Simulation summary

Calculations on tetragonal Pb9TiO11 (#75) with HSE06 yield an electronic permittivity of 5.84, a refractive index of 2.42, a birefringence of 0.191, a reflectance below the gap of 0.172 and an electronic polarisability of 56.1 Å³ per formula unit.

With r2SCAN, we obtain for hexagonal Hg3AsS4Br (#186) an electronic permittivity of 6.56, an ionic permittivity of 9.21, a refractive index of 2.56, a birefringence of 0.531, a reflectance below the gap of 0.192 and an electronic polarisability of 36.4 Å³ per formula unit.

Calculations on orthorhombic Sr2Bi2O5 (#62) with r2SCAN yield an electronic permittivity of 4.13, an ionic permittivity of 5.26, a refractive index of 2.03, a birefringence of 0.166, a reflectance below the gap of 0.116 and an electronic polarisability of 20.8 Å³ per formula unit.

With HSE06, we obtain for monoclinic ZrPN3 (#15) an electronic permittivity of 6.15, a refractive index of 2.48, a birefringence of 0.172, a reflectance below the gap of 0.181 and an electronic polarisability of 8.33 Å³ per formula unit.

With r2SCAN, we obtain for half-Heusler TiIrAs (#216) an electronic permittivity of 16.9, an ionic permittivity of 7.24, a refractive index of 4.11, a birefringence of 0.000, a reflectance below the gap of 0.371 and an electronic polarisability of 10.3 Å³ per formula unit.

With r2SCAN, we obtain for rhombohedral Au3AsS3 (#161) an electronic permittivity of 8.58, an ionic permittivity of 0.75, a refractive index of 2.93, a birefringence of 0.062, a reflectance below the gap of 0.241 and an electronic polarisability of 26.6 Å³ per formula unit.

Calculations on orthorhombic Y3CoO6 (#36) with HSE06 yield an electronic permittivity of 4.09, a refractive index of 2.02, a birefringence of 0.115, a reflectance below the gap of 0.114 and an electronic polarisability of 16.1 Å³ per formula unit.

With HSE06, we obtain for Ba2Zn2B6O13 (P-1) an electronic permittivity of 2.73, a refractive index of 1.65, a birefringence of 0.095, a reflectance below the gap of 0.060 and an electronic polarisability of 24.5 Å³ per formula unit.

Calculations on RbPrNb2O7 (Imma) with r2SCAN (remark: has imaginary modes) yield an electronic permittivity of 4.11, a refractive index of 2.03, a birefringence of 0.206, a reflectance below the gap of 0.115, an electronic polarisability of 20.3 Å³ per formula unit and a highest polar longitudinal frequency of 933 cm-1.

With HSE06, we obtain for trigonal BaMn(SO4)2 (#150) an electronic permittivity of 2.56, a refractive index of 1.60, a birefringence of 0.007, a reflectance below the gap of 0.053 and an electronic polarisability of 14.1 Å³ per formula unit.

With HSE06, we obtain for orthorhombic KCuZrS3 (#63) an electronic permittivity of 6.29, a refractive index of 2.51, a birefringence of 0.721, a reflectance below the gap of 0.185 and an electronic polarisability of 19.8 Å³ per formula unit.

Calculations on triclinic MgAl2TeSe3 (#1) with r2SCAN and r2SCAN+rVV10 yield an electronic permittivity of 5.34, an ionic permittivity of 2.44, a refractive index of 2.31, a birefringence of 0.041, a reflectance below the gap of 0.157 and an electronic polarisability of 26.6 Å³ per formula unit.

With HSE06, we obtain for Ca2YSbO6 (R-3) an electronic permittivity of 3.49, a refractive index of 1.87, a birefringence of 0.024, a reflectance below the gap of 0.092 and an electronic polarisability of 14.5 Å³ per formula unit.

Calculations on monoclinic C3H4KN7O (#4) with HSE06 yield an electronic permittivity of 2.59, a refractive index of 1.61, a birefringence of 0.316, a reflectance below the gap of 0.054 and an electronic polarisability of 14.0 Å³ per formula unit.

With r2SCAN and r2SCAN+rVV10, we obtain for tetragonal SrSe3 (#113) an electronic permittivity of 8.02, an ionic permittivity of 8.12, a refractive index of 2.83, a birefringence of 0.022, a reflectance below the gap of 0.228 and an electronic polarisability of 17.1 Å³ per formula unit.

With r2SCAN, we obtain for tetragonal Y4Si2O7S3 (#141) (remark: has imaginary modes) an electronic permittivity of 4.74, a refractive index of 2.18, a birefringence of 0.003, a reflectance below the gap of 0.137, an electronic polarisability of 30.8 Å³ per formula unit and a highest polar longitudinal frequency of 1061 cm-1.

Calculations on orthorhombic MnSb2S4 (#62) with r2SCAN and PBEsol+U yield an electronic permittivity of 11.2, an ionic permittivity of 21.6, a refractive index of 3.35, a birefringence of 0.707, a reflectance below the gap of 0.292 and an electronic polarisability of 29.9 Å³ per formula unit.

Calculations on trigonal AgScSe2 (#164) with r2SCAN yield an electronic permittivity of 10.2, an ionic permittivity of 13.2, a refractive index of 3.20, a birefringence of 0.048, a reflectance below the gap of 0.274 and an electronic polarisability of 15.7 Å³ per formula unit.

With PBEsol+U, we obtain for monoclinic MnPS3 (#12) an electronic permittivity of 5.97, an ionic permittivity of 3.38, a refractive index of 2.44, a birefringence of 0.579, a reflectance below the gap of 0.176 and an electronic polarisability of 15.7 Å³ per formula unit.

Measurements on PbZrO3 (Pbam) find an electronic permittivity of 4.8 and a refractive index of 2.18 (at 589 nm, middle principal value). Calculations on orthorhombic perovskite PbZrO3 (#55) with r2SCAN yield an electronic permittivity of 5.65, an ionic permittivity of 94.1, a refractive index of 2.38, a birefringence of 0.055, a reflectance below the gap of 0.166 and an electronic polarisability of 10.4 Å³ per formula unit.

With r2SCAN+U and HSE06, we obtain for orthorhombic FePdPt2O6 (#65) an electronic permittivity of 7.28, an ionic permittivity of 3.62, a refractive index of 2.70, a birefringence of 0.156, a reflectance below the gap of 0.211 and an electronic polarisability of 18.1 Å³ per formula unit.

With HSE06, we obtain for triclinic Nb3V(PO4)6 (#1) an electronic permittivity of 3.16, a refractive index of 1.78, a birefringence of 0.039, a reflectance below the gap of 0.078 and an electronic polarisability of 48.0 Å³ per formula unit.

Calculations on rhombohedral double perovskite Ba2BiSbO6 with HSE06 yield an electronic permittivity of 4.65, a refractive index of 2.16, a birefringence of 0.027, a reflectance below the gap of 0.134 and an electronic polarisability of 20.6 Å³ per formula unit.

Experiment gives YOF (orthorhombic) a refractive index of 1.76 (at 589 nm). With r2SCAN, we obtain for rhombohedral YOF (R-3m) an electronic permittivity of 3.24, an ionic permittivity of 9.04, a refractive index of 1.80, a birefringence of 0.064, a reflectance below the gap of 0.081 and an electronic polarisability of 4.01 Å³ per formula unit.